Simulation summary

| Compound | Space group | Method | Calculated direct band gap [eV] |
|---|---|---|---|
| Ba2O3Pb | P21/c, #14 | HSE06 | 3.52 |